Simulation summary

TASK on r2SCAN geometries predicts that cubic SrTiO3 (Pm-3m) with H on 4.17% of the O sites (2.1×10²¹ cm⁻³) (periodic array of neutral dopants, at the undoped r2SCAN lattice, no spin-orbit coupling) (remark: not checked against measurements) has a dopant scattering strength for electrons 0.09 eV from the band edge at scattering vector 0.80 Å⁻¹, as rms matrix element times cell volume of 6 eV Å³.
LAK on r2SCAN geometries gives anatase TiO2 (I41/amd) with Hf on 6.25% of the Ti sites (1.8×10²¹ cm⁻³) (periodic array of neutral dopants, at the undoped r2SCAN lattice, no spin-orbit coupling) (remark: not checked against measurements) a dopant scattering strength for electrons 0.12 eV from the band edge at scattering vector 0.66 Å⁻¹, as rms matrix element times cell volume of 38 eV Å³.
DFT-r2SCAN predicts that ZnO:Mo (P6₃mc) with [Mo] = 5.9×10²⁰ cm⁻³ (1.39% of Zn sites) (neutral dopants in a periodic supercell, lattice constants fixed at the undoped r2SCAN values, 3m site symmetry, without SOC) (remark: not checked against measurements) has a dopant scattering strength for electrons 0.54 eV from the band edge at scattering vector 0.40 Å⁻¹, as rms matrix element times cell volume of 35 eV Å³.
LAK on r2SCAN geometries gives wz-CdS (P6_3mc) with I substituting on 6.25% of the S sites, 1.2×10²¹ cm⁻³ (periodically repeated neutral impurity, at the pure host's r2SCAN+rVV10 lattice constants, SOC not included) (remark: not checked against measurements) a dopant scattering strength for electrons 0.85 eV from the band edge at scattering vector 0.47 Å⁻¹, as rms matrix element times cell volume of 53 eV Å³.
LAK on r2SCAN geometries gives BP (F-43m) with Sn on 6.25% of the B sites (2.7×10²¹ cm⁻³) (periodic array of neutral dopants, at the undoped r2SCAN lattice, no spin-orbit coupling) (remark: not checked against measurements) a dopant scattering strength for electrons 0.10 eV from the band edge at scattering vector 1.39 Å⁻¹, as rms matrix element times cell volume of 99 eV Å³.
TASK on r2SCAN geometries gives BAs (F-43m) with Te on 6.25% of the As sites (2.3×10²¹ cm⁻³) (periodic array of neutral dopants, at the undoped r2SCAN lattice, no spin-orbit coupling) (remark: not checked against measurements) a dopant scattering strength for electrons 0.22 eV from the band edge at scattering vector 1.31 Å⁻¹, as rms matrix element times cell volume of 7 eV Å³.
HSE06 on r2SCAN geometries gives ZnO:Ti (P63mc, [Ti] = 2.6×10²¹ cm⁻³, 6.25% of Zn sites) (periodic neutral dopants, r2SCAN lattice of the undoped material, dopant site symmetry m, SOC not included) (remark: not checked against measurements; another form is close in energy, and other methods may prefer it) a dopant scattering strength for electrons 1.05 eV from the band edge at scattering vector 0.60 Å⁻¹, as rms matrix element times cell volume of 13 eV Å³.
DFT-r2SCAN gives In2O3 (Ia-3) with F on 1.04% of the O sites (4.8×10²⁰ cm⁻³) (periodic array of neutral dopants, at the undoped r2SCAN lattice, no spin-orbit coupling) (remark: not checked against measurements) a dopant scattering strength for electrons 0.99 eV from the band edge at scattering vector 0.54 Å⁻¹, as rms matrix element times cell volume of 42 eV Å³.
HSE06 on r2SCAN geometries gives InN (P63mc) with Si on 6.25% of the In sites (2.0×10²¹ cm⁻³) (periodic array of neutral dopants, at the undoped r2SCAN lattice, no spin-orbit coupling) (remark: not checked against measurements) a dopant scattering strength for electrons 1.44 eV from the band edge at scattering vector 0.55 Å⁻¹, as rms matrix element times cell volume of 35 eV Å³.
LAK on r2SCAN+rVV10 geometries gives 2H-WSe2 (P63/mmc) with Cl on 1.56% of the Se sites (5.0×10²⁰ cm⁻³) (bulk layered crystal, periodic array of neutral dopants, at the undoped r2SCAN+rVV10 lattice, no spin-orbit coupling) (remark: not checked against measurements) a dopant scattering strength for electrons 0.02 eV from the band edge at scattering vector 1.10 Å⁻¹, as rms matrix element times cell volume of 42 eV Å³.
HSE06 on r2SCAN geometries predicts that GaN:Sb (P63mc, [Sb] = 1.2×10²¹ cm⁻³, 2.78% of N sites) (periodic charge-neutral doping, pristine r2SCAN lattice constants, SOC not included) (remark: not checked against measurements) has a dopant scattering strength for electrons 1.21 eV from the band edge at scattering vector 0.61 Å⁻¹, as rms matrix element times cell volume of 70 eV Å³.
LAK on r2SCAN geometries predicts that MgZnO2 (Pmc21) with Cl on 1.56% of the O sites (6.6×10²⁰ cm⁻³) (ordered alloy, periodic array of neutral dopants, site beside 2 Mg and 2 Zn, at the undoped r2SCAN lattice, site symmetry m, no spin-orbit coupling) (remark: not checked against measurements; another form is close in energy, and other methods may prefer it) has a dopant scattering strength for electrons 0.78 eV from the band edge at scattering vector 0.56 Å⁻¹, as rms matrix element times cell volume of 48 eV Å³.